First-principles data

formula; system; functional; remark; result
amorphous Si3N4 with 4.3 NH2 and 4.3 NH per nm²; "reaction N-H* + MoCp2H2 → N-MoH(C5H5)2* + H2 (MoCp2H2 = bis(cyclopentadienyl)dihydridomolybdenum) at a full inhibitor layer of acetylacetone (enol) (bound by Hacac + NH2* → C5H7O2* + NH3; 3.4 per nm²), less one molecule per cell,, 1.16 nm² cell"; HSE06-D3(BJ)//r2SCAN+rVV10; "not checked against measurements; a spectator ligand has slipped on or left its metal; an unconfirmed saddle; its edge-sharing tetrahedra may be unusually reactive; one patch of a glass that a learned potential made; the slab has a lower form"; "TS energy relative to separated reactants 2.77 eV; barrier height measured from the adsorbed state 3.54 eV; increase in TS energy caused by the inhibitor, relative to the uninhibited surface, each at its best site 0.95 eV"
clean (0001) facet of Ru; "reaction TiCl4 → TiCl3* + Cl* at a full inhibitor layer of acetylacetone (enol) (bound by Hacac → C5H7O2* + ½ H2; 2.5 per nm²), 1.57 nm² cell"; r2SCAN+rVV10; "not checked against measurements; from a constrained structure, not a true saddle; other bonds change too; the inhibitors move aside, over an unknown barrier; the top may be a constrained point on the way into the layer"; "TS energy relative to separated reactants -0.59 eV; increase in TS energy caused by the inhibitor, relative to the uninhibited surface, each at its best site 2.74 eV"